Calculated properties

Within RPBE-D3//r²SCAN+rVV10, SiH2(NEt2)2 adsorbed on amorphous SiO2 with 4.1 Si-CH3 per nm² (molecular adsorption, coverage 0.69 nm⁻²) (remark: not checked against measurements; one small patch, and a learned potential made the glass) is found to have an adsorption energy (negative if bound) of -0.74 eV.